Simulation summary

Compound & Symmetry & System & Functional & Remark & Result \\
\hline
a-SiOₓ with x = 1.75 and one extra Co atom & - & charge +1 e, most stable site in each amorphous cell, cell-averaged & r2SCAN & this method missed its lab check; the glass is a bond-switching model & minimum interatomic distance to Co 2.01 Å \\
an extra Co atom in amorphous Ge2As3Se5 & - & charge +2, mean over cells' lowest sites & r2SCAN & this method missed its lab check; a learned potential made the glass; the guest binds to a flaw of the glass in some cells & minimum interatomic distance to Co 2.34 Å \\
silicon & Fd$\bar{3}$m & perfect 60° dislocation with an interstitial Co at its core,, Burgers vector 1/2⟨110⟩, line along ⟨110⟩, glide plane (111), core structure: glide set, with a 5/7 ring and its core atoms paired along the line, one defect per 15.4 Å of line & r2SCAN & - & distance between cobalt and its closest atom in the bulk, charge +1 2.41 Å; Löwdin charge of Co in the bulk, charge state +1 0.77 e; Hirshfeld μ(Co), bulk site, charge state +1 1.61 Bohr magnetons \\